Calculated properties

- low-cristobalite SiO₂(101) with surface Si–CH₃ species at an areal density of 4.9 nm⁻², O atom (in O4Ru; bonded to Ru; one of 2 alike) of reacted RuO4 (turned into CH3O4Ru (with CH3 from the slab, on Si)), adsorbed at an areal density of 0.61/nm²: r2SCAN ΔSCF on r2SCAN+rVV10 geometries (remark: its lab check passed, but had no case like this; other products may be lower) initial-state O 1s chemical shift referenced to the substrate signal 1.94 eV